A Zn atom (bonded to 4 O at 1.92 to 2.08 Å) in Ga-Zn-O in the amorphous phase (Ga:Zn at. ratio 1:1) (quenched structure 4, no defects) was studied in r2SCAN (remark: such values missed their lab check; a learned potential made the glass), where its ⁶⁷Zn C_Q equals 23.3 MHz and its asymmetry parameter η of the electric field gradient tensor equals 0.55.
Within HISS, an O vacancy with 2 Al substituting for 2 neighboring Hf near the a-HfO2/a-In2O3 interface (2.0 angstroms inside the HfO2 (amorphous) from interface 1) (remark: one site in one model; a lower state of another sort isn't counted; a lower structure may be missing; the defect moves or rebonds away from this site; a hybrid's energy for a metal is a doubtful reference; not checked against measurements) is found to have a passivation reaction energy (negative if exothermic) exchanging atoms with fcc Al and hcp Hf (Fermi level at mid-gap of amorphous In2O3) of 6.67 eV.
Au on Ge's site in diamond-cubic Ge in Fd-3m (at the measured lattice, charge 0, spin 1/2, about Cs symmetry, nucleus: Au with 4 Ge at 2.42 to 2.48 Å, part of the defect, 2.48 Å from the atom with the most spin) was studied in DD-PBE0 on HSE06 geometries (remark: sensitive to the k-mesh), where its Voronoi atomic spin population ρ equals 0.129 electrons.
Within r2SCAN on HSE06 geometries, Hf_{In}-V_{In} in bixbyite In2O3 (charge -1, spin 1/2, on the In site with 6 O at a mean 2.18 Å and the In site with 6 O at a mean 2.19 Å, about C1 symmetry, nucleus: O with 4 In at 2.14 to 2.27 Å, 2.67 Å from the atom with the most spin) (remark: this charge is never the stable one) is found to have a ¹⁷O quadrupole coupling constant of 1.72 MHz and a Voronoi atomic spin population ρ of 0.052 electrons.
Within rev-vdW-DF2, CH2OH on Ru(10-15) with 1.2 DMBD nm⁻² preadsorbed (1.69 nm² cell, dmbd: 2,3-dimethylbutadiene) (remark: this method missed its lab check on clean surfaces) is found to have a formation energy relative to CH4(g), H2O(g) and H2(g) of 0.37 eV.
One impact of a neutral 50 eV Ar atom on pristine (100)-oriented Si0.5Ge0.5 surface with p(2×2)-ordered asymmetric dimers (normal impact, in-plane distance from the aim point 0.80 Å for outermost-layer Ge and 1.81 Å for Ge at depth 1.5 Å, sample at 0 K, depths referenced to the topmost host atom, negative outward) was studied in r2SCAN molecular dynamics (remark: one trajectory, not a mean), where its PE gain (t = 316.9 fs) equals 26.96 eV and its PE gain (t = 652.9 fs) equals 21.77 eV.
Within G0W0@ωB97X-D3(BJ)//ωB97X-D3(BJ), gaseous In(dmae) (name: (2-dimethylaminoethoxo)indium) (remark: not checked against measurements) is found to have a binding energy of occupied level 2, counted from the highest, with levels of like energy grouped of 8.9 eV, a binding energy of occupied level 3, counted from the highest, with levels of like energy grouped of 9.4 eV, a binding energy of occupied level 4, counted from the highest, with levels of like energy grouped of 10.6 eV, a binding energy of occupied level 5, counted from the highest, with levels of like energy grouped of 12.8 eV, a binding energy of occupied level 6, counted from the highest, with levels of like energy grouped of 13.1 eV and a binding energy of occupied level 7, counted from the highest, with levels of like energy grouped of 13.7 eV.
Within DD-RSH-CAM, Ir_{B} in Al7 B1 N8 in Cm, #8 (ordered alloy) is found to have a nearest-neighbor Ir-N distance (charge state +2) of 1.91 Å, an off-center displacement of Ir (charge state +2) of 0.28 Å, a nearest-neighbor Ir-N distance (charge state +1) of 1.99 Å, an off-center displacement of Ir (charge state +1) of 0.31 Å, a nearest-neighbor Ir-N distance (charge state 0) of 2.07 Å and an off-center displacement of Ir (charge state 0) of 0.29 Å.
BH2OC(CH3)(CHC(CH3)(O))(ads) → BHOC(CH3)(CHC(CH3)(O))(ads) + H(ads) on Ir(100) was studied in RPBE//rev-vdW-DF2 (remark: a bond is so stretched that an adsorbate may be little more than its pieces; a lower, chelated state may have been missed; no saddle was found on the path), where its barrier along the proposed path, relative to the adsorbed reactant equals 0.00 eV.
An In atom (bonded to 5 O; 2.46 Å from the defect) at an O vacancy with one H 4.6 Å away (charge -1; as H on metal; the missing O was bonded to 3 In and 1 Zn; the metals nearest to the vacant site are In at 1.7 Å, In at 2.3 Å, In at 2.5 Å, In at 2.5 Å and Zn at 3.5 Å) in In-Zn-O in the amorphous phase (In:Zn at. ratio 1:1) was studied in r2SCAN (remark: not checked against measurements; a learned potential made the glass; it may ionize in a larger cell; metals trap two of the electrons, and in HSE06 such forms are almost never as stable as charge +1; without the cell's charged background, about 0.2 eV higher per unit of positive charge; with the core hole its sign may differ), where its initial-state In 1s core-level shift (CLS) from the mean In binding energy in the defect-free film equals 0.13 eV and its In 1s binding energy shift without final-state effects, relative to the same atom in the absence of the defect equals -0.23 eV.
An O atom (bonded to 1 In, 1 Ga and 2 Zn; 2.90 Å from the defect) at an O vacancy holding one H (charge -1; as H on metal; the missing O was bonded to 1 In and 2 Zn; nearest metals Zn at 1.8 Å, Zn at 2.0 Å, In at 2.1 Å, In at 3.3 Å and Ga at 3.4 Å) in a-In–Ga–Zn–O with cation ratio In:Ga:Zn = 3:1:2 was studied in LAK on r2SCAN geometries (remark: such values missed their lab check; a learned potential made the glass; it may ionize in a larger cell; metals trap two of the electrons, and in HSE06 such forms are almost never as stable as charge +1), where its C_Q(¹⁷O) equals -2.00 MHz.
Within HSE06 on r2SCAN geometries, an O atom (bonded to 3 Ga; 2.35 Å from the defect) at interstitial H (charge -1; as H on metal; nearest metals Zn at 1.7 Å, Ga at 1.7 Å, Ga at 2.6 Å, Ga at 2.6 Å and Ga at 3.3 Å) in amorphous Ga-Zn oxide (Ga:Zn = 5:1) (remark: such values missed their lab check; a learned potential made the glass; usually not the lowest form at this charge) is found to have a C_Q(¹⁷O) of 5.58 MHz.
Within HSE06 on r2SCAN geometries, an O atom (bonded to 2 Ga and 2 Zn; 3.64 Å from the defect) at interstitial H (charge -1; as a hydroxyl; nearest metals Zn at 2.4 Å, Ga at 2.4 Å, Ga at 2.4 Å, Zn at 2.5 Å and Ga at 2.6 Å) in Ga-Zn-O in the amorphous phase (Ga:Zn at. ratio 2:1) (remark: such values missed their lab check; a learned potential made the glass; metals trap two of the electrons; includes a lasting rearrangement of the glass) is found to have a C_Q(¹⁷O) of 3.58 MHz.
an O vacancy near the interface of orthorhombic Hf0.5Zr0.5O2(100) on amorphous Al2O3 (at a depth of 2.3 Å in amorphous Al2O3 from interface 1, 3-fold coordinated by Al) was studied in HSE06 (remark: one site in one model; this method missed its lab check), where its one third of the trace of the 27Al hyperfine tensor A, atom with the most spin, charge state +1 equals 526.5 MHz.
the reaction Co(acac)2(g) + 6 HCOOH(g) → Co(s) + 16 CO(g) + 13 H2(g) (acac: acetylacetonate) was studied in optB88-vdW//rev-vdW-DF2 (remark: this method missed its lab check, putting depositions too far uphill), where its ΔE_elec of reaction equals 19.71 eV, its reaction Gibbs energy at 200 °C with all gaseous species at partial pressures of 1 bar equals 1.52 eV, its reaction Gibbs energy at 300 °C with all gaseous species at partial pressures of 1 bar equals -1.54 eV and its reaction Gibbs energy at 400 °C with all gaseous species at partial pressures of 1 bar equals -4.61 eV.
N diffusion along the coincidence interface of Rh(111) with TiN(001) (surface cell ratio 16:11, misorientation 4.3°, ε1 = 2.4% and ε2 = -0.8% in TiN) was studied in RPBE (remark: the same calculation in r2SCAN missed its lab check; an idealized interface), where its excess energy of N on a substitutional site over the most favorable N configuration there equals 0.89 eV and its excess energy of N on an interstitial site over the most favorable N configuration there equals 0.00 eV.
A recoil event initiated on the arsenic sublattice of indium gallium arsenide (InGaAs2) (CuAu-ordered zinc blende lattice, site with 2 Ga and 2 In neighbours, 144-atom simulation cell at 0 K, recoil launched about 3° from [1-1-1] and 66° from the nearest bond direction, its line passing 2.3 Å from the As atom 3.7 Å in front) was studied in r2SCAN molecular dynamics (remark: not checked against measurements; from the kinematics of one head-on collision with a free atom), where its threshold Xe ion energy for any lasting displacement damage equals 11.2 eV and its knock-on threshold E_th (incident electron energy, any stable defect) equals 279 keV.
Within binary-encounter-Bethe (BEB) theory on G0W0 levels//ωB97X-D3(BJ), gaseous TiCpCl (name: chloro(cyclopentadienyl)titanium) (remark: not checked against measurements) is found to have a total electron-impact ionization cross section at 8 eV of 0.0969 Å², a total electron-impact ionization cross section at 10 eV of 0.496 Å², a total electron-impact ionization cross section at 12 eV of 1.63 Å², a total electron-impact ionization cross section at 15 eV of 4.06 Å², a total electron-impact ionization cross section at 20 eV of 8.26 Å² and a total electron-impact ionization cross section at 30 eV of 14.1 Å².
Within binary-encounter-Bethe (BEB) theory on G0W0 levels//ωB97X-D3(BJ), gaseous Zn(MeCp)2 (name: bis(methylcyclopentadienyl)zinc) (remark: this method missed its lab check) is found to have a maximum total ionisation cross section by electron impact of 32.6 Å².
Within HSE06, Zr adatom on free-standing monolayer 2H-MoTe2 (remark: the same atoms are lower as another defect; not checked against measurements) is found to have a binding energy of the free neutral atom to the sheet (positive if bound) of 1.98 eV.
An In atom (neighbours O at 2.09, 2.12, 2.17, 2.23, 2.26 and 2.35 Å; nearest metal In at 3.21 Å) in a-In–Ga–Zn–O with cation ratio In:Ga:Zn = 2:1:3 (quenched structure 7, no defects) was studied in r2SCAN ΔSCF (remark: not checked against measurements; a learned potential made the glass), where its ΔBE(In 3d) relative to the In mean in the defect-free film equals -0.29 eV.
Ti_{Mo}-V_{S} in 2H-MoS2 (2H polytype, at the measured lattice, charge 0, atom: Mo with 5 S at 2.32 to 2.39 Å, 2.5 Å from the defect) was studied in HSE06 ΔSCF on r2SCAN geometries (remark: such values missed their lab check, which had only other elements; the ground state's spin is unsure), where its ΔE_B(Mo 3d) relative to the perfect crystal equals -0.37 eV.
Nb_{Zr}-O_{i} in m-ZrO2 (charge 0, spin 1/2, about C1 symmetry, nucleus: Zr with 7 O at 2.06 to 2.30 Å, 3.13 Å from the atom with the most spin) was studied in r2SCAN on HSE06 geometries (remark: this charge is never the stable one; the sign means little, as η is near 1), where its C_Q(⁹¹Zr) equals 21.8 MHz.
the gas-phase proton-transfer ligand exchange between SiH3N(CH3)2 and H2O2 forming SiH2(N(CH3)2)(OOH) + H2 was studied in PW6B95-D3(BJ)//ωB97X-D3(BJ), where its enthalpy of reaction at 298 K equals -96.9 kJ mol⁻¹.
An ordered monolayer of the aminosilane C15H36N2Si (O-H* + R-SiMe2(NMe2) → O-SiMe2R* + HNMe2, R = 11-aminoundecyl) on hydroxylated α-Al2O3(0001), with 15.3 bridging OH per nm² was studied in r2SCAN+rVV10 on rev-vdW-DF2 geometries (remark: this kind of calculation missed its lab check), where its most favourable monolayer density in terms of energy per molecule (of 2.04, 2.56 and 3.41) equals 2.04 molecules/nm².
Si-H scission in Si(CH3)3-H, a cluster model of hydrogen-rich SiC or SiCO, by HF2⁻ in water (microsolvated by 3 additional H2O, c(etchant) = 1 mol/L, direct path without an adduct) was studied in ωB97M-V/SMD//B3LYP-D4 (remark: this method missed its lab check), where its relative Gibbs energy of the pre-reactive complex (25 °C, separated reactants as zero) equals 25.7 kJ mol⁻¹, its Gibbs free energy of activation for Si–F bond formation, Si–H bond cleavage and H transfer at 25 °C relative to the separated reactants equals 96.2 kJ mol⁻¹ and its ΔG of the product complex vs. separated reactants (25 °C) equals -58.1 kJ mol⁻¹.
substitutional Mg on an Al site near the amorphous Al2O3/amorphous InGaZnO4 interface (0.5 Å into the amorphous Al2O3 from interface 2, at a site bonded to 4 O, Fermi level at the VBM of amorphous InGaZnO4, against hcp Mg and fcc Al) was studied in HSE06 (remark: one site in one model; a hybrid's energy for a metal is a doubtful reference; not checked against measurements), where its formation energy (q = +1) equals 2.38 eV and its formation energy (q = -1) equals 4.76 eV.
Within scalar-relativistic r2SCAN, the Os–Ir pair (neutral atoms, isolated) (spin treatment: unrestricted, state: lowest found) is found to have a net unpaired electron count at an internuclear distance of 1 Å of 5, a net unpaired electron count at an internuclear distance of 1.1 Å of 3, a net unpaired electron count at an internuclear distance of 1.2 Å of 3, a net unpaired electron count at an internuclear distance of 1.3 Å of 1, a net unpaired electron count at an internuclear distance of 1.4 Å of 1 and a net unpaired electron count at an internuclear distance of 1.5 Å of 1.
Within PBEsol, zinc-blende ZnO doped with 8.33% Na on the cation sublattice and compensated by 4.17% vacancies on the O sublattice (relaxed lattice parameters and positions (zero stress), one Zn44Na4O46 SQS, no configurational averaging) (remark: not checked against measurements) is found to have a lattice parameter a of 4.580 Å.
Within RPBE, an isolated V adatom on Zn(0001) (remark: the same calculation in r2SCAN+rVV10 missed its lab check on barriers) is found to have a ΔE_hop, easy direction of 0.378 eV.
the gas-phase protolysis MoCl4 + CH3CH2OH → Mo(CH3CH2O)Cl3 + HCl was studied in ωB97M-V//ωB97X-D3(BJ), where its ratio of the Eckart tunneling-corrected to the uncorrected rate constant for the highest TS at 100 °C equals 1, its ratio of the Eckart tunneling-corrected to the uncorrected rate constant for the highest TS at 200 °C equals 1, its ratio of the Eckart tunneling-corrected to the uncorrected rate constant for the highest TS at 300 °C equals 1 and its ratio of the Eckart tunneling-corrected to the uncorrected rate constant for the highest TS at 400 °C equals 1.
Within TASK, the F_N substitutional defect near the Al2O3/GaN(0001) interface (0.4 Å from the Al2O3/Ga-face GaN(0001) interface (interface 1), on the GaN side) (remark: one site in one model; one charge is only metastable; includes a wider rearrangement of the stack; the same calculation in HSE06 missed its lab check) is found to have a thermodynamic charge transition level ε(0/-1) referenced to the GaN valence band maximum of 3.27 eV.